DFT results

* As vacancy near the pseudomorphic In0.5Ga0.5P/GaAs(001) interface, 2.1 Å into the GaAs from interface 1, at a site bonded to 4 Ga: HSE06 (remark: one site in one model; a metastable level; this method missed its lab check; includes rebonding) vertical charge transition level above the GaAs VBM (charge 0 → -1) 1.23 eV, E(q = -1, geometry of q = 0) − E(q = -1, relaxed geometry) 0.53 eV, vertical charge transition level above the GaAs VBM (charge -1 → 0) 0.11 eV, E(q = 0, geometry of q = -1) − E(q = 0, relaxed geometry) 0.58 eV, 1D configuration coordinate offset ΔQ, charge states 0/-1 10.9 amu^½ Å